Within RPBE, a single Ni adatom on the Re(0001) surface (remark: the same calculation in r2SCAN+rVV10 missed its lab check on barriers) is found to have an Ea for hopping along the fast-diffusion direction of 0.391 eV.
a single W adatom on Cu(100) with Zn in a quarter of its top layer was studied in RPBE (remark: not checked against measurements; the adatom is metastable, as it's lower once it enters or rearranges the surface; functionals disagree on its spin; the added element's arrangement is assumed), where its Ea for hopping along the fast-diffusion direction equals 0.738 eV and its Ea for exchange with a surface atom equals 0.375 eV.
Within r²SCAN+rVV10, a single Bi adatom on the W(110) surface (remark: this method missed its lab check on barriers) is found to have an Ea for hopping along the fast-diffusion direction of 0.573 eV.
Within r²SCAN+rVV10, a single Co adatom on Mo(110) with Au in a quarter of its top layer (remark: not checked against measurements; functionals disagree on its spin; the added element's arrangement is assumed) is found to have an Ea for hopping along the fast-diffusion direction of 0.791 eV and an Ea for exchange with a surface atom of 0.555 eV.
a single Ru atom adsorbed on the Pt(111) surface at a biaxial tensile strain of 3% was studied in r²SCAN+rVV10 (remark: not checked against measurements; the slab's magnetism may be an artefact), where its Ea for hopping along the fast-diffusion direction equals 0.442 eV and its Ea for exchange with a surface atom equals 0.856 eV.
Within GGA-PBEsol, a single Zr adatom on the Au(111) surface (remark: the same calculation in r2SCAN+rVV10 missed its lab check on barriers; the adatom is metastable, as it's lower once it enters or rearranges the surface) is found to have an Ea for hopping along the fast-diffusion direction of 0.086 eV and an Ea for exchange with a surface atom of 0.368 eV.
a single Mo adatom on Al(111) with Si in a quarter of its top layer was studied in GGA-PBEsol (remark: not checked against measurements; the adatom is metastable, as it's lower once it enters or rearranges the surface; the added element's arrangement is assumed), where its Ea for hopping along the fast-diffusion direction equals 1.271 eV and its Ea for exchange with a surface atom equals 0.171 eV.
a single Co adatom on Ta(110) with Cu in a quarter of its top layer was studied in RPBE (remark: not checked against measurements; the adatom is metastable, as it's lower once it enters or rearranges the surface; functionals disagree on its spin; the added element's arrangement is assumed), where its Ea for hopping along the fast-diffusion direction equals 0.750 eV and its Ea for exchange with a surface atom equals 0.622 eV.
a lone Ru adatom on a double pseudomorphic Mo layer supported on Ru(0001) was studied in GGA-PBEsol (remark: not checked against measurements; the search for paths was incomplete; a lower route may have been missed; the adatom is partly embedded, or the surface buckles under it; the added element's arrangement is assumed), where its Ea for hopping along the fast-diffusion direction equals 0.362 eV and its surface migration energy by the hopping mechanism, second easiest direction equals 0.364 eV.